First-principles data

| Crystal | Space group | System | Method | Result |
|---|---|---|---|---|
| NiRuIr2 | Pmmm | - | r2SCAN | nearest neighbours (Ir–Ir) 2.58 Å; nearest neighbours (Ni–Ir) 2.63 Å; nearest neighbours (Ni–Ru) 2.64 Å |
| PbLaO<sub>2</sub>(NO<sub>3</sub>) | #8 | - | r2SCAN+rVV10 | field gradient Vzz (Pb) 13.0 ×10²¹ V/m²; field gradient's asymmetry (Pb) 0.58; field gradient Vzz (La) 15.5 ×10²¹ V/m²; field gradient's asymmetry (La) 0.46; quadrupole coupling size (La) 77.3 MHz; highest NQR line (La) 16.2 MHz |
| Ba<sub>3</sub>Lu<sub>2</sub>TcO<sub>9</sub> | #164 | - | r2SCAN | magnetic moment 0.07 μB per atom |
| Ba<sub>3</sub>InGaSi<sub>2</sub> | #44 | - | r2SCAN | elastic constant (C44) 21.2 GPa; elastic constant (C55) 14.2 GPa; elastic constant (C66) 31.9 GPa |
| C<sub>12</sub>H<sub>14</sub>ClNO<sub>2</sub>S | #2 | - | r2SCAN+rVV10 | electron density of states mass 7.0 m_e; effective density of conduction states at 300 K 4.7e+20 per cm³; distance to the next conduction band 0.12 eV; hole mass 16 m_e; hole density of states mass 12 m_e; effective density of valence states at 300 K 1e+21 per cm³ |
| Y5Ni2Se2 | Cmce | - | r2SCAN | colour CIELAB (L*) 70; colour CIELAB (a*) 3; colour CIELAB (b*) 4; colour CIELAB (C*) 5 |
| NaBaUCl<sub>6</sub> | #163 | - | r2SCAN+U | magnetic moment 0.33 μB per atom |
| PdSiTe4 | C2/m | - | r2SCAN+rVV10 | interband ε2 (3 eV) 9.9; interband ε2 (5 eV) 8.3 |
| Sc2RhGa2 | P4/mbm | - | r2SCAN | absorption of a small sphere in water (400 to 700 nm) 16 μm²/μm³; absorption of a small sphere in water (700 to 1350 nm) 5.5 μm²/μm³ |
| C<sub>24</sub>H<sub>32</sub>Br<sub>6</sub>N<sub>4</sub>Pb | #2 | - | r2SCAN+rVV10 | electrons per atom (filled shells, N 2p) 3.5; band centre from the valence band top (filled shells, N 2p) -8.53 eV; electrons per atom (filled shells, H 1s) 0.6; band centre from the valence band top (filled shells, H 1s) -6.44 eV; electrons per atom (filled shells, Pb 6s) 2.0; band centre from the valence band top (filled shells, Pb 6s) -6.31 eV |
| SrZnAl | P-6m2 | - | r2SCAN | absorption of a small sphere in water (400 to 700 nm) 30 μm²/μm³; absorption of a small sphere in water (700 to 1350 nm) 5.7 μm²/μm³ |
| SrPtGa<sub>3</sub> | #107 | - | r2SCAN | mean Bader basin volume (Sr) 18.5 Å³; mean Bader basin volume (Pt) 27.2 Å³; mean Bader basin volume (Ga) 18.8 Å³ |
| Ba<sub>4</sub>RhAuZn<sub>2</sub> | #187 | - | r2SCAN+rVV10 | plasma frequency 2.07 eV; rms Fermi velocity 3.51 ×10⁵ m/s; resistivity times mean free path 45.0 ×10⁻¹⁶ Ω m²; lowest plasma frequency 2.06 eV; highest plasma frequency 2.08 eV; resistivity times mean free path along best axis 44.8 ×10⁻¹⁶ Ω m² |
| K<sub>2</sub>PbSnCl<sub>6</sub> | #146 | 119Sn Mössbauer spectroscopy | r2SCAN+rVV10 | isomer shift against CaSnO3 or SnO2 (Sn) 4.11 mm/s; quadrupole splitting (Sn) 0.39 mm/s; field gradient Vzz (Sn) -4.75 ×10²¹ V/m²; field gradient's asymmetry (Sn) 0.00 |
| Sr2Cu | C2/m | - | r2SCAN | formation energy 0.00 eV per atom |
| C<sub>9</sub>H<sub>6</sub>CoN<sub>6</sub>O<sub>2</sub> | #12 | - | r2SCAN+rVV10 | electrons per atom (filled shells, Co 3d) 7.2; band centre from the valence band top (filled shells, Co 3d) -1.94 eV; electrons per atom (filled shells, C 2p) 2.5; band centre from the valence band top (filled shells, C 2p) -6.20 eV; electrons per atom (filled shells, O 2p) 4.8; band centre from the valence band top (filled shells, O 2p) -4.42 eV |
| AgRuBrCl<sub>6</sub> | #1 | - | HSE06 | calculated band gap 1.24 eV |
| Au<sub>5</sub>Zn | #65 | - | r2SCAN | interband ε2 (3 eV) 8.2; interband ε2 (5 eV) 4.6 |
| Na<sub>2</sub>MnZr<sub>2</sub>Se<sub>6</sub> | #12 | - | r2SCAN+rVV10 | electron density of states mass 1.6 m_e; effective density of conduction states at 300 K 4.9e+19 per cm³; distance to the next conduction band of its spin 0.08 eV; hole mass 2.9 m_e; hole density of states mass 5.0 m_e; effective density of valence states at 300 K 2.8e+20 per cm³ |
| MgZnTi2O6 | C2/c | - | r2SCAN | volume 11.5 Å³ per atom |
| CaMg<sub>2</sub>Pd | #63 | - | r2SCAN | nearest neighbours (Mg–Pd) 2.76 Å; nearest neighbours (Ca–Pd) 3.05 Å |
| C<sub>2</sub>H<sub>3</sub>N<sub>5</sub>O<sub>2</sub> | #19 | - | r2SCAN+rVV10 | energy above hull 576 meV/atom; cohesive energy 4.30 eV/atom; density 1.94 g/cm³ |
| Y2ScRu5B2 | P4/mbm | - | r2SCAN | field gradient Vzz (Y) 9.97 ×10²¹ V/m²; field gradient's asymmetry (Y) 0.27; field gradient Vzz (Sc) -2.59 ×10²¹ V/m²; field gradient's asymmetry (Sc) 0.00; quadrupole coupling size (Sc) 13.8 MHz; highest NQR line (Sc) 2.95 MHz |
| SrVO<sub>3</sub> | #11 | - | r2SCAN+U shifted to the HSE06 gap | calculated onset above band gap 0.10 eV; onset of direct absorption at 10 per μm 4.30 eV; direct absorption at 589 nm 0.00 per μm; efficiency of an ideal solar cell 0.5 μm thick by direct absorption 7.4 % |